Crystal; Symmetry; System; Method; Remark; Surface energy [J/m2]
Y3NiZn3Ge2; P-62m; (10-10) surface, ending in Y over Ge; r2SCAN meta-GGA; -; 1.4
La6BO6N3; Cmcm; (100)-oriented surface, top layer La6BO6N3, then La6BO6N3; r2SCAN meta-GGA; -; 1.4
Ca6Se5S; C2/m; (131) surface, ending in Ca6Se5S over Ca6Se5S; r2SCAN+rVV10; -; 0.6
Ba4ZrN4; P-1; (-113)-oriented surface, top layer N (out of Ba2ZrN2), then Ba (out of BaN), N (out of BaN), Ba2ZrN (out of Ba2ZrN2) and BaN; r2SCAN meta-GGA; -; 0.7
BaRh2Ge2; I4/mmm; (103) surface, ending in Rh over Ge; r2SCAN meta-GGA; -; 1.0
LaIrGe3; I4mm; (100) surface, ending in LaIrGe3 over LaIrGe3; r2SCAN meta-GGA; -; 1.1
Rh3In2S2; R-3m; (10-11) surface, ending in half a plane of RhIn over S; r2SCAN meta-GGA; -; 1.1
BaCa2Se3; P-3m1; (10-11) surface, ending in half a plane of Se over Ca, Se and Ba; r2SCAN+rVV10; -; 0.7
cobalt trifluoride; C2/c; (31-1)-oriented surface, top layer 2 F, then F; r2SCAN+U; -; 0.5
PrSbTe; P4/nmm; (001) surface, ending in Te over Pr; r2SCAN+rVV10; -; 0.5
Y5Al; P4/mmm; (100) surface, ending in half a plane of Y over Y2Al; r2SCAN meta-GGA; -; 1.1
BaHfSi3O9; P-6c2; (0001) surface, ending in half a plane of BaHf over 3 O; r2SCAN meta-GGA; -; 1.9
Ca4GeN4; P-1; (010)-oriented surface, top layer Ca, then Ca and N; r2SCAN meta-GGA; The ionisation energy lies outside the usual range, so it may be wrong; 1.1
potassium amide; P21/m; (110)-oriented surface, top layer H, then H and KN; r2SCAN+rVV10; -; 0.2
beta-Cu2V2O7; C2/c; (011) surface, ending in O over O and 3 O; r2SCAN meta-GGA; -; 0.6
Sc2Co; I4/mcm; (101) surface, ending in half a plane of Co over Sc; r2SCAN meta-GGA; -; 1.4
Ag2SiS3; P21/c; (010)-oriented surface, top layer Ag, then S, half a plane of S, S, Si and Ag; r2SCAN meta-GGA; -; 0.4
Ti3N; R-3c; (0001)-oriented surface, top layer half a plane of N, then 3 Ti; r2SCAN meta-GGA; -; 2.7
Ca2TiO4; Fddd; (010) surface, ending in 2 O over Ca; r2SCAN meta-GGA; -; 0.9
K3H5P4O14; C2/c; (110)-oriented surface, top layer H (out of KHPO2), then half a plane of O, HPO, K, O, O, O, half a plane of O, HPO, KPO2 (out of KHPO2) and O; r2SCAN meta-GGA; -; 0.2
Ba6Mn5O16; Cmce; (010) surface, ending in BaO (out of BaMnO) over MnO, 2 O, BaO, Mn (out of BaMnO) and BaO; r2SCAN+U; -; 0.8
InTeI; P21/c; (20-1)-oriented surface, top layer I, then Te and In; r2SCAN+rVV10; -; 0.2
SrCu2Si; R-3m; (10-11)-oriented surface, top layer half a plane of Si, then Cu; r2SCAN meta-GGA; -; 1.2
La4Ge3; I-43d; (100) surface, ending in half a plane of Ge over 2 La; r2SCAN meta-GGA; -; 1.0